Simulation summary

crystal	space group	system	experimental value	functional	remark	result
HfNH	#216	-	-	DFT (r2SCAN)	-	conduction-band effective mass 0.49 m₀
MnRhO4	#109	-	-	r2SCAN+U	-	L* (CIELAB colour) 63; CIELAB a* (+ red, − green) 1; b* coordinate in CIELAB colour space 4; C* (CIELAB color) 4
ScHfPtZn	F-43m	-	-	DFT (r2SCAN)	-	heat of formation -0.73 eV/atom
Gd2Ge2O7	#12	-	-	DFT (r2SCAN)	-	per-atom electron population of the occupied Gd(5d) states 1.1; occupied Gd 5d band center relative to the valence band maximum -2.31 eV; per-atom electron population of the occupied Gd(4f) states 7.1; occupied Gd 4f band center relative to the valence band maximum -1.88 eV; per-atom electron population of the occupied Ge(4s) states 0.5; occupied Ge 4s band center relative to the valence band maximum -6.71 eV
RuH	Fm-3m	-	-	DFT (r2SCAN)	-	mean Bader basin volume V_Bader of Ru 13.0 Å3; mean Bader basin volume V_Bader of H 2.6 Å3
CdP2O6	#15	-	-	DFT (r2SCAN)	-	heat of formation -2.17 eV/atom
PaFeAsN	#129	-	-	DFT (r2SCAN)	-	product of resistivity and electron mean free path along the least favourable axis 120 ×10⁻¹⁶ Ω m²; spin polarization of the current -29 %
C4H6NiO6	#14	-	-	r2SCAN+U+rVV10	-	hole effective mass at 6° from the normal to the ab plane 3.0 m₀; hole mass along the b-axis 7.3 m₀; hole effective mass at 6° from the a axis 8.1 m₀
K7O2IBr2	I4/mmm	-	-	r2SCAN+rVV10	-	density of states effective mass for electrons 0.44 m₀; effective density of states for electrons at room temperature 7.3e+18 per cm³; energy separation to the next conduction band 0.94 eV; hole eff. mass 2.0 m₀; hole density-of-states effective mass 5.3 m₀; Nv at room temperature 3e+20 per cm³
Pd3PtB2	#6	-	-	DFT (r2SCAN)	-	optical dielectric constant (real part, 633 nm) 4.6; dielectric loss factor ε″ at 633 nm wavelength 16
AgGaAl4S8	#111	-	-	hybrid DFT (HSE06)	-	theoretical Eg^dir 3.24 eV; theoretical band gap with SOC 2.99 eV
KLiPuS3	#63	-	-	DFT (r2SCAN)	-	Pu-site μ_spin magnitude (incl. SOC) 3.83 μB; net spin moment μS from a spin-orbit calculation 3.85 μB per formula unit
Nb3Fe8Ga	#156	-	-	DFT (r2SCAN)	-	per-atom electron population of the occupied Ga(4p) states 2.7; band center ε_4p − EF of occupied Ga states -3.59 eV
O3-NaRhO2	-	-	-	DFT (r2SCAN)	-	mean Bader basin volume V_Bader of Na 7.4 Å3; mean Bader basin volume V_Bader of Rh 12.4 Å3; mean Bader basin volume V_Bader of O 11.6 Å3
Sr2Ir2Al	#15	193Ir Mössbauer spectrum	-	DFT (r2SCAN)	-	Ir isomer shift δ (vs. Ir metal) 1.46 mm/s
MnRhPdZn	#216	-	-	DFT (r2SCAN)	-	heat of formation -0.52 eV/atom
AgZn4Al	F-43m	-	-	DFT (r2SCAN)	-	electric field gradient Vzz at Ag 0.00 ×10²¹ V/m²; electric field gradient Vzz at Zn -3.41 ×10²¹ V/m²; asymmetry parameter of the electric field gradient at Zn 0.00; unsigned quadrupole coupling constant (QCC) of Zn 10.0 MHz; frequency of the uppermost Zn NQR line 3.01 MHz; electric field gradient Vzz at Al 0.00 ×10²¹ V/m²
BaHfF6	#166	-	-	DFT (r2SCAN)	-	splitting of the top two valence bands 0.32 eV
cubic Laves phase TmAl2	-	-	TmAl2 (phase not stated): Debye temperature 230 K (4.2 K, Mossbauer recoil-free fraction)	DFT (r2SCAN)	metallic, and in good metals electrons carry most of the heat	Pugh's ratio B/G 1.27; longitudinal wave speed cL 5.39 km s⁻¹; transverse elastic wave velocity vt 3.34 km s⁻¹; Debye-averaged speed of sound 3.68 km s⁻¹; Debye temperature TD 408 K; glass limit of κ_lat 0.93 W/mK
LaRh2GaP	#129	-	-	DFT (r2SCAN)	-	DOS(EF) 0.68 per eV per atom
CaCu2GaF8	#12	-	-	DFT (r2SCAN)	-	C46 5.7 GPa
Ca2Ag3Ga	#8	-	-	DFT (r2SCAN)	-	volume-normalized absorption cross section of a small nanosphere in water (400–700 nm) 27 μm²/μm³; volume-normalized absorption cross section of a small nanosphere in water (700–1350 nm) 5.3 μm²/μm³
C9H10NO12Tb	#2	-	-	r2SCAN+rVV10	4f levels left out	theoretical band gap Eg 3.49 eV
Y2PdZn	#11	-	-	DFT (r2SCAN)	-	imaginary dielectric function ε2 (interband only) at 0.5 eV 62; imaginary dielectric function ε2 (interband only) at 0.75 eV 52; imaginary dielectric function ε2 (interband only) at 1 eV 43; imaginary dielectric function ε2 (interband only) at 1.25 eV 31; imaginary dielectric function ε2 (interband only) at 1.5 eV 21; imaginary dielectric function ε2 (interband only) at 2 eV 12